crystal & system & theory & remark & internuclear separation of the bonded O–O pair [Å] & highest defect-mode frequency in the harmonic, fixed-host approximation [1/cm] & average partial charge of that oxygen from Bader analysis [e] \\
\hline
molecule of O2 occupying an interstice of an amorphous InGaZnO4 network quenched at 270 kelvin per picosecond & charge -2, as a peroxide ion, with O bonded to Zn at 2.08 Å, In at 2.21 Å, and O bonded to Zn at 2.06 Å, Zn at 2.11 Å, Ga at 2.13 Å & DFT-r2SCAN & a learned potential made the glass & 1.490 & 820 & -0.69 \\